| Crystal | Space group | Functional | Result |
|---|---|---|---|
| CsCu₂Br₂Cl | Cmcm, #63 | r²SCAN+rVV10 | m_e* along a 0.36 m₀; m_e*[010] 0.40 m₀; electron effective mass along c 0.40 m₀ |
| Sr₂Ge₃O₈ | C2/m, #12 | r2SCAN meta-GGA | m_e*[010] 0.32 m₀; effective mass m_n* for electrons 9° away from the c axis 0.39 m₀; electron effective mass at 9° from the normal to the bc plane 0.48 m₀ |
| Tl₃Fe₂Cl₉ | P3̄m1, #164 | r²SCAN+U+rVV10 | in-plane (ab) electron effective mass 4.2 m₀; electron effective mass along c 22 m₀ |
| Na₂Cu₂NpS₄ | C2/m, #12 | r2SCAN meta-GGA | m_e*[010] 2.3 m₀; electron effective mass along a direction 3° from [100] 2.3 m₀; effective electron mass at 3° to the ab-plane normal 7.4 m₀ |
| C₇H₁₀N₂O | Pca2₁, #29 | r²SCAN+rVV10 | m_e* along a 2.2 m₀; electron effective mass along c 6.7 m₀; m_e*[010] 8.8 m₀ |
| LiC2O2 | C2/m | r2SCAN meta-GGA | electron effective mass along c 1.6 m₀; m_e*[010] 31 m₀ |
| V₂WO₈ | Cm, #8 | r2SCAN meta-GGA | m_e*[010] 0.61 m₀; electron effective mass at 5° from the normal to the bc plane 2.9 m₀; effective mass m_n* for electrons 5° away from the c axis 11 m₀ |
| YFeSbO6 | P312 | r²SCAN+U | in-plane (ab) electron effective mass 3.4 m₀; electron effective mass along c 3.2 m₀ |
| C28H26N4O8 | P-1 | r²SCAN+rVV10 | effective electron mass at 8° to the [110] direction 8.2 m₀; effective electron mass at 19° to the [11̄0] direction 13 m₀ |
| Li₂NpPuN₄ | I4̄m2, #119 | r2SCAN meta-GGA | in-plane (ab) electron effective mass 7.6 m₀; electron effective mass along c 0.79 m₀ |
| SrIn2Si2O8 | P21/c | r2SCAN meta-GGA | electron effective mass at 9° from the normal to the bc plane 0.49 m₀; m_e* perpendicular to that axis 0.48 m₀ |
| Ag₂F₅ | P1̄, #2 | r2SCAN meta-GGA | effective electron mass at 14° to the [111] direction 0.90 m₀; effective electron mass at 11° to the [111̄] direction 2.8 m₀; effective electron mass at 20° to the [11̄0] direction 11 m₀ |